First-principles data

Al3In4P4As3 in P1, No. 1
functional: HSE06
calculated largest energy gap near the Fermi level: 1.796 eV
calculated energy gap between occupied and unoccupied states: 1.796 eV

(10-10)-oriented AgScGe surface in P-62m, No. 189, 13.8 Å thick
functional: r2SCAN
WF: 3.79 eV

InCuNiHf in P-3m1, No. 164
functional: WC
N(E) within ~0.4 eV of E_F: 0.533 states/eV per atom

InTlYRbI6 in R3, No. 146
functional: r2SCAN
harmonic mean of the directional hole effective masses: 1.210 m₀
modulus of rigidity (Hill average): 2.43 GPa
Hill-averaged Young's modulus: 6.82 GPa
second-order elastic constant C11: 16.14 GPa
second-order elastic constant C12: 13.26 GPa
second-order elastic constant C13: 9.75 GPa